Calculated properties

Task: estimate the HSE06 hybrid DFT result for Sr7ZnMn16F48 [P31m] (remark: the magnetic order is undecided).
Answer: largest atomic moment 4.29 μB, magnetisation 0.42 T and lead of parallel spins over the best other order -1 meV per magnetic atom

When AgBiS2 (cubic distorted rocksalt, Fm-3m) is measured, the optical gap is 0.9 eV (bulk).
Task: estimate the DD-RSH-CAM with spin-orbit coupling result for silver bismuth disulfide [C2/c].
Answer: calculated band gap 0.9 eV

Q: What does r2SCAN meta-GGA give for SrCoAl2 [Cmcm]?
A: The calculated band gap is 0.0 eV.

Task: estimate the r2SCAN meta-GGA result for the (011) surface of HfTa [Cmmm].
Answer: surface energy 1.8 J/m²

Q: What does the study of adsorption in HSE06 (starting from r2SCAN's structures) give for the (001) surface of Zr2CuBi3 [P-4m2]?
A: The adsorption energy of H by HSE06 is -0.41 eV, the adsorption energy of S by HSE06 is -0.88 eV and the adsorption energy of H less that of S by HSE06 is 0.48 eV.

Task: estimate the HSE06 hybrid DFT result for NaSr2GdSn12O16 [Pm].
Answer: calculated band gap 2.3 eV

Task: estimate the r2SCAN meta-GGA result for CaGe(BO3)2 [R-3c].
Answer: bulk modulus 143 GPa

Q: What does r2SCAN meta-GGA give for La3SbO7 [Cmcm]?
A: The volume is 15 Å³ per atom.

Q: What does RPBE give for a (001)-oriented ZrCo2Si2 surface [I4/mmm]?
A: The adsorption energy of H by RPBE is -0.35 eV.

Q: What does an estimate of Ce³⁺'s light (r2SCAN+U ΔSCF and a learned potential's force constants, scaled to measurement) give for sodium yttrium orthosilicate [Pnma]?
A: The estimated energy of Ce³⁺'s 5d-4f emission is 3.10 eV.

Q: What does r2SCAN meta-GGA give for the (10-3) surface of LaTa3N6 [P21/m]?
A: The surface energy is 1.1 J/m².

In experiments on Se0.5Te0.5 (alloy, P3121), the optical gap is 0.75 eV (approximate, nominal composition, optical absorption).
Task: estimate the HSE06 hybrid DFT result for TeSe [P1].
Answer: calculated least direct gap 1.09 eV

Q: What does r2SCAN+D4 give for Li3Cu(C5H4O3N2)(C6H4O3N)2(C7H4O3)·4H2O [P1]?
A: The formation energy is -0.6 eV per atom.

Q: What does r2SCAN meta-GGA give for a neutral missing O atom in Y3BiO7 [Cmcm] (O-rich)?
A: The formation energy is 2.0 eV.

Q: What does r2SCAN meta-GGA give for ordered Cs0.5K0.5Ca3SiAs [R3m]?
A: The shear modulus is 15 GPa and the Young's modulus is 36 GPa.

Task: estimate the r2SCAN meta-GGA result for a neutral missing N atom in Gd2MnN3 [Immm].
Answer: change of the net moment by a vacancy 0.97 μB

Task: estimate the r2SCAN meta-GGA result for a (001)-oriented GeWO5 surface [P4/n] (on: cation).
Answer: adsorption energy of H2O on a metal or metalloid ion -0.90 eV, adsorption energy of NH3 on a metal or metalloid ion -1.14 eV and adsorption energy of H2O on a metal or metalloid ion less that of NH3 0.25 eV

Q: What does r2SCAN meta-GGA give for HfZr11Si6 [Fmm2]?
A: The bulk modulus is 133 GPa.

When PdAs2 (Pa-3) is measured, the density is 7.93 g/cm³ (pyrite, single crystal, calculated from the measured unit cell).
Task: estimate the r2SCAN meta-GGA result for pyrite-type palladium diarsenide.
Answer: density 7.77 g/cm³, energy above competing phases -97 meV/atom, cohesive energy 3.63 eV/atom and states at Fermi level 0.15 per eV per atom

Task: estimate the r2SCAN meta-GGA result for a (100)-oriented columbite copper niobate surface.
Answer: adsorption energy of H on an anion -1.11 eV

In the lab, CdS (hexagonal, P63mc) shows a bulk modulus of 59 GPa (polycrystal, 293 K).
Q: What does r2SCAN+rVV10 give for CdS [P63/mmc]?
A: The bulk modulus is 85 GPa.

Task: estimate the r2SCAN meta-GGA result for interstitial H in Nb8PdSi2Sb4 [I-42m].
Answer: binding energy of one added H atom -0.34 eV, volume that one added H atom takes up 3.6 Å³ and change of the cell's net moment with one H atom added 0.00 μB

Task: estimate the r2SCAN meta-GGA result for Eu2Pd6Si [R-3m].
Answer: bulk modulus 119 GPa

Task: estimate the r2SCAN meta-GGA result for rhodium germanide [Pnma].
Answer: shear modulus 66 GPa and Young's modulus 175 GPa